DFT results

When a surface O atom (bonded to H and Si, and to Al of the adsorbate; donating an H bond to O; 0.1 Å below the adsorbate-free surface's top heavy atom) beside intact adsorbed AlCl3 on amorphous SiO₂ with 4.1 OH groups/nm² (coverage 0.69 per nm²) is calculated with PBEsol ΔSCF on r2SCAN+rVV10 geometries (remark: its lab check passed, but had no case like this; one small patch, and a learned potential made the glass; the surface is metastable, as it has a lower form), the binding energy Eb of the oxygen 1s level with respect to the vacuum level of the surface without adsorbates (calibrated to one measured line) is 539.38 eV and the O 1s CLS relative to the substrate component is 1.22 eV.